lone Ru adatom on the Bi-alloyed Ta(110) surface, with Bi in 25% of top-layer sites / r2SCAN+rVV10 (remark: a lower site may have been missed; probably depends on the cell's size; the added element's arrangement is assumed) / distance to the nearest Ta atom (at the easiest hop's saddle): 2.28 Å / height above the clean surface's outermost atom (at the easiest hop's saddle): 0.98 Å / Bader charge (at the easiest hop's saddle): -0.76 e / magnitude of its Hirshfeld spin moment (at the easiest hop's saddle): 0.00 μB